Calculated properties

Compound	Symmetry	System	Method	Remark	Substitution energy [eV]
ordered Ge₀.₂Si₀.₈O₂	#8	S dopant on an O site (S_O) (site 3 of 7), substituted fraction x = 1/20	SevenNet-0+D3(BJ) (machine-learned potential)	-	3.46
TiVWMn	#216	Li dopant on a Mn site (Li_Mn), substituted fraction x = 1/8	r2SCAN-L	doubtful: it includes the strain energy of another functional's geometry	2.08
Sc₄CSn₂	#139	Si dopant on a C site (Si_C), substituted fraction x = 1/5	r2SCAN meta-GGA	-	2.62
RuPdGaAl	#47	Zn dopant on a Ga site (Zn_Ga), substituted fraction x = 1/8	HSE06 hybrid DFT	-	0.07
RuCo₃Si₈	#69	Ni dopant on a Co site (Ni_Co) (site 2 of 2), substituted fraction x = 1/6	PET-OMat-S (machine-learned potential)	-	-0.09
HfCoAl	P31m	Zn substituting for Co (9-fold site), 1 in 9	r2SCAN+rVV10	-	0.12
Hf₂AlGe₄	#115	Nb dopant on a Hf site (Nb_Hf), substituted fraction x = 1/8	DFT (PBEsol)	-	0.49
ThIn₂PbTe₄	#10	I dopant on a Te site (I_Te) (next to 3 In, 2 Pb and 1 Th), substituted fraction x = 1/16	TM	doubtful: it includes the strain energy of another functional's geometry	0.05
NiAs-type AuSn	-	Fe dopant on an Au site (Fe_Au), substituted fraction x = 1/16	DFT-LDA	doubtful: it includes the strain energy of another functional's geometry	1.07
Ta₂RuSi₂	#12	Ge dopant on a Si site (Ge_Si), substituted fraction x = 1/12	DFT (PBEsol)	-	0.88
Ni₃Pb₂S₂	#166	Mg dopant on a Ni site (Mg_Ni), substituted fraction x = 1/12	MACE-MPA-0 (machine-learned potential)	-	0.31
Hf5NbIn2	C2/m	Mg substituting for In, 1 in 8	DFT (PBEsol)	doubtful: it relaxed to a cell whose proportions differ from the given one's by over 8%	0.51
ordered Ga₀.₄Al₀.₆	#166	Zn dopant on an Al site (Zn_Al) (next to 6 Al and 6 Ga), substituted fraction x = 1/21	DFT (PBEsol)	-	0.10
GdNbO4	C2/c	Te substituting for Nb, 1 in 4	DFT (PBEsol)	-	7.02
Ga4Al2P3As3	P-4m2	In substituting for Ga (site 1 of 2), 1 in 16	r2SCAN+D3(BJ)	doubtful: it includes the strain energy of another functional's geometry	0.39
LiSr₃IrO₆	#167	Na dopant on a Sr site (Na_Sr), substituted fraction x = 1/12	HSE06 hybrid DFT	doubtful: the cells may differ in a second way, such as a distortion that only some of them made, so their differences needn't come from the stated change	3.17
Sc₅Ru₄Rh	#123	Nb dopant on a Sc site (Nb_Sc) (site 2 of 3), substituted fraction x = 1/20	SevenNet-0 (machine-learned potential)	-	-0.19
In₂GaAlAs₄	#156	Cd dopant on an In site (Cd_In) (site 1 of 2), substituted fraction x = 1/8	BEEF-vdW	-	0.64
MgRh₂In	#225	Ag dopant on a Rh site (Ag_Rh), substituted fraction x = 1/16	r2SCAN meta-GGA	-	0.68
Cu2Al2Se3Te	C2	Bi substituting for Se (site 2 of 2), 1 in 12	rev-vdW-DF2	doubtful: it includes the strain energy of another functional's geometry	2.37
Cu2CdGeTe4	I-42m	Ag substituting for Cu, 1 in 8	SOGGA	-	0.15
AuIn2	Fm-3m	Sr substituting for In, 1 in 16	r2SCAN meta-GGA	-	-0.54
Mg₂TiIr₅B₂	#127	Cu dopant on an Ir site (Cu_Ir) (4-fold site), substituted fraction x = 1/20	r2SCAN+SOC	doubtful: it includes the strain energy of another functional's geometry	1.20
Sc2Hf3N4	P-3m1	Bi substituting for Hf (3-fold site), 1 in 12	BEEF-vdW	doubtful: it includes the strain energy of another functional's geometry	2.98